We ran r2SCAN on Ti<sub>3</sub>C<sub>2</sub>Sn MAX phase (P6<sub>3</sub>/mmc) and found that its calculated energy band gap is 0.00 eV. When ZnHg<sub>4</sub>S<sub>4</sub>Se (R3m) is calculated with Stillinger-Weber (force field), the B<sub>0</sub> is 70 GPa. When GeSi<sub>2</sub> (P-3m1) (-3% equibiaxial strain in (0001)) is calculated with r2SCAN, the average volume per atom is 19.9 Å³ per atom. When the magnesium lead tin telluride Mg<sub>2</sub>PbSnTe<sub>4</sub> (P2/m) is calculated with M08-HX, the calculated minimum direct energy gap is 2.572 eV. When Ba<sub>2</sub>SeH<sub>2</sub> (I4/mmm) is calculated with MACE-MPA-0 (machine-learned potential), the average volume per atom is 25.0 Å³ per atom. We ran vdW-DF2 on AgCuBeGeTe<sub>4</sub> (I-4) and found that its density of electronic states g(E) within roughly 0.4 eV on either side of the Fermi level is 0.527 states/eV per atom. We ran MACE-MPA-0+D3(BJ) (machine-learned potential) on ZnHg3W2O8 (P1) and found that its B<sub>0</sub> is 44 GPa. When KCuTe (P63/mmc) is calculated with HSE06, the calculated minimum direct energy gap is 1.671 eV.